Computed values

h-WO3 [#191] / DFT-LDA / formation energy -2.57 eV/atom; vs lab value: WO3 (P21/c): formation enthalpy = -201.45 kcal/mol, or -2.1839 eV/atom (298 K, yellow form)
MgCdSe2 [#115] / PET-OMAD-S (machine-learned potential) / polycrystalline shear wave velocity 1.710 km s⁻¹ / θD from elastic constants 191.2 K